Computed values

Calculations on a substitutional Er impurity at the Ge site in cristobalite-like GeSe2 in I-42d with HSE06 hybrid DFT yield a nearest-neighbour Er–Se distance, charge state +1 of 2.68 Å, a Δr(Er) from the lattice site, q = +1 of 1.90 Å, a nearest-neighbour Er–Se distance, charge state -1 of 2.69 Å and a Δr(Er) from the lattice site, q = -1 of 0.02 Å.